Computed values

AM05 run on tetragonal Si4CGe3 [P-4m2, #115], P incorporated on the Ge sublattice (site 1 of 2), site fraction 1/12 finished: density of electronic states g(E) within roughly 0.4 eV on either side of the Fermi level = 0.145 states/eV per atom